HISS gives missing O atom with F added, near the boundary of amorphous La2O3 on amorphous SiO2 (in the amorphous La2O3, 1.8 Å away from interface 1) (remark: one site in one model; the glass itself may hold the carrier; includes a wider rearrangement of the stack; the same calculation in HSE06 missed its lab check) a transition level above valence band of amorphous La2O3 (+1/-1) of 4.88 eV.